Simulation summary

2H-AlN, Sc-vacancy pair (Sc_Al–V_Al), total magnetization (μB): 3 for q = 0, 2 for q = -1 / HISS (remark: the spin is unsure; such values missed their lab check) / emission width at 0 K (electron capture at charge 0): 0.53 eV
amorphous Ga-Zn oxide (Ga:Zn = 1:2), O atom (neighbours Ga at 1.86 Å (which has 4 O), Ga at 1.88 Å (5 O), Zn at 1.96 Å (4 O)), defect-free, quenched sample 5, 1 eV broadening, energy scale calibrated to ZnO's measured peak / LAK with a full core hole on r2SCAN geometries (remark: such values missed their lab check; a learned potential made the glass) / onset of the O K-edge absorption (where the cross-section reaches 0.25 Mb): 532.47 eV / centroid of the O K-edge absorption (over 528 to 548 eV): 538.89 eV / peak energy of the O K-edge absorption (1st of 2 peaks): 534.5 eV / peak energy of the O K-edge absorption (2nd of 2 peaks): 541.3 eV
excess Ir atom in non-crystalline LaAlO3, charge state q = 0, lowest-energy site per supercell, averaged over supercells / r2SCAN (remark: not checked against measurements; a learned potential made the glass) / solution energy (against bulk Ir): 3.46 eV / solution energy (against a free Ir atom): -3.64 eV
clean Ir(111), ordered monolayer of the carboxylic acid C13H10O2 (R-COOH → RCOO* + ½ H2, R = biphenyl-4-yl), 2-molecule cell, 5.24 molecules/nm² / rev-vdW-DF2 (remark: not checked against measurements) / work function of the uncoated surface: 5.79 eV
SiH(CH3)3 adsorbed on Mo(110) with a precoverage of 2.9 (CH3)3CN nm⁻², surface cell area 1.75 nm² / RPBE//rev-vdW-DF2 (remark: the same calculation in rev-vdW-DF2 missed its lab check on clean surfaces; an adsorbed state may be short-lived; it may split as it lands; the clean surface's cell may differ in width) / change in adsorption energy from the clean surface (positive if weaker): 0.00 eV
melt-quenched amorphous InGaZnO4 (quench rate 270 K/ps), nearest metal to an H on metal at an O vacancy holding one H (charge -1; with two electrons trapped on metals) / LAK ΔSCF on r2SCAN geometries (remark: not checked against measurements; a learned potential made the glass; most sites may ionize in a larger cell; some sites aren't minima in HSE06; some sites include a lasting rearrangement of the glass; most sites are probably less stable than at charge +1) / scatter (1σ) of the core-level Ga 2p binding-energy shift (over 14 sites where that is Ga): 0.24 eV
a-InGaZnO (In:Ga:Zn = 1:4:1), Ga atom (bonded to 4 O; 3.89 Å from the defect) at an O vacancy (charge 0; the missing O was bonded to 3 Ga; nearest metals Ga at 1.2 Å, Ga at 1.7 Å, Ga at 3.0 Å, Zn at 3.1 Å and Ga at 3.5 Å) / LAK on r2SCAN geometries (remark: such values missed their lab check; a learned potential made the glass) / quadrupole coupling C_Q of ⁷¹Ga: -12.0 MHz
reaction H2* → 2 H* on Si-terminated IrSi(011) (axes b < a < c) precovered with 15.3 Si per nm², surface cell area 1.57 nm² / optB88-vdW//rev-vdW-DF2 (remark: the same calculation in rev-vdW-DF2 missed its lab check on clean surfaces' barriers; a stray imaginary mode, so a lower structure may lie near; the layer is metastable) / activation barrier from the adsorbed reactant: 0.60 eV
bilayer of a-Al2O3 on top of a-SiO2, O atom (bonded to 2 Si at 1.69 to 1.73 Å and 1 Al at 1.92 Å; 5.0 Å from the defect's centre; 2.6 Å into the amorphous SiO2 from the interface) at an O vacancy (charge +2; 0.5 Å into the amorphous Al2O3 from the interface) in a stack / HSE06 ΔSCF (remark: atoms' shifts narrowly missed their lab check; one small model of the interface; includes a wider rearrangement of the stack) / core-level O 1s binding-energy shift (relative to the same atom without the defect): 2.33 eV
HfZrO4 [Cmmm], Gd on Zr's site / DD-RSH-CAM / displacement of the Gd atom from the lattice site (charge +1): 0.04 Å
amorphous In-Ga oxide (In:Ga = 1:2), In atom (neighbours O at 2.09, 2.12, 2.13, 2.26, 2.35 and 2.62 Å; nearest metal Ga at 3.10 Å; 5.3 Å from the defect) at an O vacancy (charge +1; the missing O was bonded to 1 In and 2 Ga; nearest metals Ga at 2.0 Å, In at 2.0 Å, Ga at 2.5 Å, Ga at 3.0 Å and Ga at 3.4 Å) / HSE06 on r2SCAN geometries (remark: a learned potential made the glass; this form is never the stable one in HSE06) / net s spin on the atom (in its PAW sphere): 0.003 electrons / net p spin on the atom (in its PAW sphere): 0.001 electrons / net d spin on the atom (in its PAW sphere): 0.000 electrons
monoclinic ZrO2 [P21/c], Mg on Zr's site, charge -2, no free-carrier scattering, 1e20 defects/cm³ / HSE06 (partly with r2SCAN force constants) + T-matrix and Boltzmann transport (remark: the same calculation in r2SCAN missed its lab check on dopants that give free carriers; the defect's scattering is probably a little low; the host's anharmonic force constants fit less well than usual) / mean phonon-defect scattering rate (4 THz): 77 ns⁻¹